Computed values

We ran HSEsol on ScAlCO (space group P63mc) and found that its theoretical electronic band gap is 2.1 eV.
We ran hybrid DFT (HSE06) on double perovskite Ba2YBiO6 (space group #225) and found that its theoretical electronic band gap is 3.9 eV.